Calculated properties

[DFT-HSE06] YPS4 (yttrium thiophosphate) [No. 142]: calculated band gap = 3.23 eV
[DFT-r2SCAN] Mn4ThYGe4 [No. 123]: calculated band gap = 0.00 eV
[an optimally tuned hybrid with spin-orbit coupling] Ag2TiO3 (silver titanate) [No. 15]: calculated band gap = 3.47 eV
[DFT-HSE06] MnCd4TeSe4 [No. 82]: calculated band gap = 1.80 eV